Task: estimate the B2GP-PLYP-D3(BJ)//ωB97X-D3(BJ) result for the gas-phase electron-impact dissociative ionization AsH2(NCO) + e⁻ → NCO⁺ + AsH2 + 2e⁻ (remark: not checked against measurements).
Answer: 0 K thermochemical threshold energy 14.98 eV

Task: estimate the ωB97M-V//ωB97X-D3(BJ) result for the gas-phase electron-impact dissociative ionization e + BCl2(NSi2H6) → BCl2⁺ + NSi2H6 + 2e (remark: not checked against measurements).
Answer: 0 K thermochemical threshold energy 13.11 eV

Task: estimate the transition-state theory with Eckart tunneling on PW6B95-D3(BJ)//ωB97X-D3(BJ) result for the gas-phase reaction SiCl(CH3)3 + Si(NH2)4 → Si(CH3)3(NHSi(NH2)3) + HCl (second reactant: a molecular model of an amino group; surface modeled: silicon nitride) (remark: not checked against measurements).
Answer: log₁₀[k_∞(100 °C)/(cm³ molec⁻¹ s⁻¹)] -25.7, log₁₀[k_∞(200 °C)/(cm³ molec⁻¹ s⁻¹)] -23.5, log₁₀[k_∞(300 °C)/(cm³ molec⁻¹ s⁻¹)] -22.1 and log₁₀[k_∞(400 °C)/(cm³ molec⁻¹ s⁻¹)] -21.1

Q: What does r2SCAN+rVV10 give for the reaction CF3COOH → O2CCF3* + H* (with the H going to the surface's N) on clean (100)-oriented TiN surface (1.16 nm² surface unit cell) (remark: not checked against measurements)?
A: The reaction energy before product desorption, relative to the separated reactants is -2.09 eV.

Q: What does r2SCAN+rVV10 give for wurtzite AlN co-doped with Zn (12.5% of cation sites) and Si (12.5% of cation sites) (zero external stress, random alloy modelled by one Al36Zn6Si6N48 SQS)?
A: The Q_Bader(Al), mean is 2.50 e, the Q_Bader(Si), mean is 3.15 e, the Q_Bader(Zn), mean is 1.11 e and the Q_Bader(N), mean is -2.41 e.

Q: What does DFT-r2SCAN give for an In atom (bonded to 5 O; to 6 O without the defect; 2.52 Å from the defect) at an O vacancy holding one H (charge +1; as H on metal; the missing O was bonded to 1 In, 1 Ga and 1 Zn; nearest metals Ga at 2.0 Å, Zn at 2.0 Å, In at 2.5 Å, Zn at 3.2 Å and In at 3.4 Å) in non-crystalline InGaZnO4 (remark: not checked against measurements; a learned potential made the glass; without the cell's charged background, about 0.2 eV higher per unit of positive charge; with the core hole its sign may differ)?
A: The initial-state In 1s core-level binding energy shift relative to the In average in the defect-free film is 0.20 eV and the initial-state In 1s core-level binding energy shift relative to the same atom in the defect-free structure is 0.55 eV.

Q: What does r2SCAN + SOC give for Ca3Al2Ge2 (space group Immm) (crystal structure from r²SCAN, cell edges a, b, c in order of increasing length)?
A: The ρ₀λ product along a (constant mean free path approximation) is 23.2 ×10⁻¹⁶ Ω m², the ρ₀λ product along b (constant mean free path approximation) is 31.1 ×10⁻¹⁶ Ω m², the ρ₀λ product along c (constant mean free path approximation) is 296 ×10⁻¹⁶ Ω m² and the ρλ (constant λ, from direction-averaged σ) is 38.1 ×10⁻¹⁶ Ω m².

Q: What does B3LYP-D4/C-PCM give for the transition state in the aqueous cleavage of the Zn-O bond of Zn(OH)(H2O)2-OGa(OH)2(H2O) (a cluster model of an oxide of In, Ga, Zn or Sn, such as IGZO or ITO) by OH⁻ (3 further explicit waters, etchant at 1 mol/L, hydrolysis; at this point: Zn-O breaks)?
A: The distance between the central Zn and the leaving O is 2.832 Å and the unsigned wavenumber of the imaginary mode is 71 1/cm.

Q: What does DFT-HSE06 give for an interstitial hydrogen atom in rhombohedral perovskite LaAlO3 (minimum-energy configuration at every charge state) (remark: rough, as the host's stress is far from linear; it may have changed its form; not checked against measurements)?
A: The formation energy at -2% (001) biaxial strain relative to the unstrained crystal, charge state -1, Fermi level at the valence band maximum is 165 meV, the formation energy at +2% (001) biaxial strain relative to the unstrained crystal, charge state -1, Fermi level at the valence band maximum is -340 meV and the ΔE_form (+1% strain, uniaxial stress ∥ [100], q = -1, E_F at VBM, most stable orientation) is -132 meV.

Task: estimate the RPBE result for C at the asymmetric 61.9° grain boundary (1 -5 5)/(-7 -1 1) (Σ17) in bcc Mo (putative ground state, 2.82 solutes/nm²) (remark: not checked against measurements).
Answer: mean segregation energy per solute atom from the most favorable site in bulk Mo, negative if bound -2.07 eV

Task: estimate the LAK on r2SCAN geometries result for an O atom (bonded to 5 Zn; to 4 Zn without the defect; 2.64 Å from the defect) at an O vacancy (charge 0; the missing O was bonded to 1 In and 3 Zn; nearest metals Zn at 1.7 Å, In at 1.9 Å, Zn at 1.9 Å, Zn at 2.2 Å and Zn at 3.0 Å) in amorphous indium zinc oxide with an atomic In:Zn ratio of 1:3 (remark: such values missed their lab check; a learned potential made the glass; it may ionize in a larger cell).
Answer: nuclear quadrupole coupling constant C_Q of ¹⁷O -2.74 MHz

Q: What does DLPNO-CCSD(T)/CBS//B3LYP-D4 plus ωB97M-V/SMD solvation give for the aqueous cleavage of the Si-H bond of Si(SiH3)3-H (a cluster model of silicon) by water (helped by F⁻) (1 M etchant, 3 more waters treated explicitly, associative channel) (remark: this method missed its lab check)?
A: The ΔG_RC relative to isolated reactants (T = 25 °C) is 32.1 kJ mol⁻¹, the ΔG_TS1 vs. isolated reactants (Si–O bond making plus 2 H transfers, T = 25 °C) is 124.7 kJ mol⁻¹, the G_rel of the intermediate (adduct, 25 °C, separated reactants as reference) is 107.5 kJ mol⁻¹, the Gibbs free energy of TS2 (Si–H bond cleavage with H transfer) relative to the separated reactants at 25 °C is 139.4 kJ mol⁻¹ and the G_rel of the product complex (25 °C, reference: infinitely separated reactants) is -15.0 kJ mol⁻¹.

Q: What does r2SCAN+rVV10 give for the reaction O-H* + Ru(tmm)(CO)3 → O-Ru(CO)3(tmm·H)* (Ru(tmm)(CO)3 = tricarbonyl(trimethylenemethane)ruthenium) at a full inhibitor layer of HCOOH (bound by HCOOH + OH* → CHO2* + H2O; 1.4 per nm²), less one molecule per cell, on SiOCH model surface of methylated a-SiO2 (2.8 Si-CH3/nm², 1.4 OH/nm²) (1.45 nm² surface unit cell) (remark: not checked against measurements; one patch of a glass that a learned potential made; the slab may have a lower form)?
A: The E_TS − E(separated reactants) is 2.06 eV, the transition-state energy relative to the adsorbed state is 2.59 eV, the ΔE_TS = E_TS(with inhibitor) − E_TS(without inhibitor), best site on each surface is 1.60 eV and the reaction energy before product desorption, relative to the separated reactants is 1.08 eV.

Task: estimate the optB88-vdW//rev-vdW-DF2 result for the reaction CH3CH2OH* → CH2CH2OH* + H* on Ir(111) precovered with 11.6 F per nm² (1.03 nm² cell) (remark: the same calculation in rev-vdW-DF2 missed its lab check on clean surfaces' barriers).
Answer: forward barrier E_a,fwd, referenced to the adsorbed reactant 0.61 eV, reverse activation barrier from the separately adsorbed products 0.65 eV and transition-state destabilisation relative to the clean surface, both energies referenced to the gas (positive = less stable) -1.56 eV

Task: estimate the DFT-HSE06 result for an interstitial nitrogen atom in monoclinic HfO2 (remark: a lower state may be missing; a charge may not be stable; this method missed its lab check on levels).
Answer: ZPL position for electron capture by a center of charge 0 3.11 eV, Franck–Condon shift for electron capture at charge 0 1.67 eV, E_em (radiative e⁻ capture, initial charge 0) 1.44 eV and photoluminescence linewidth at room temperature for recombination of a conduction-band electron with the defect in charge state 0 0.81 eV

Task: estimate the ωB97M-V//ωB97X-D3(BJ) result for the gas-phase dissociation GaH3(NH3)⁺ (in loosely held pieces) → GaH3⁺ (as loosely held pieces) + NH3 (remark: not checked against measurements).
Answer: reaction energy for dissociation at 0 K 2.50 eV